[hybrid DFT (HSE06)] monoclinic zirconium dioxide (#14), Ta incorporated on the Zr sublattice neighboring an O interstitial (Ta_Zr–O_i), charge 0, spin 1/2, about C1 symmetry, nucleus: Zr with 8 O at 2.05 to 2.39 Å, 2.19 Å from the atom with the most spin (remark: this charge is never the stable one; the isotropic part lacks core polarization): axial hyperfine parameter b of ⁹¹Zr (defined by A∥ = a + 2b) = 0.49 MHz
[PBEsol on HSE06 geometries] HfZrO4 (Pc), La on Hf's site next to Y on Zr's site, polar orthorhombic phase, Hf and Zr in alternate (001) planes, charge -1, spin 1/2, about C1 symmetry, nucleus: Zr with 7 O at 2.04 to 2.22 Å, 3.19 Å from the atom with the most spin (remark: this charge is never the stable one; the defect's images may have set the spin's place; the isotropic part lacks core polarization): axial hyperfine parameter b of ⁹¹Zr (defined by A∥ = a + 2b) = -0.34 MHz